RbCl [Pm-3m] / G0W0 from r²SCAN (with r²SCAN's spin-orbit coupling added) / calculated direct bandgap Eg,dir (G0W0 with SOC) 8.37 eV / calculated energy of the minimum direct gap above Eg in G₀W₀ with SO coupling 0.05 eV
BaHF3 [P21/m] / G0W0 from r²SCAN (with r²SCAN's spin-orbit coupling added) / calculated direct bandgap Eg,dir (G0W0 with SOC) 11.57 eV / calculated energy of the minimum direct gap above Eg in G₀W₀ with SO coupling 0.05 eV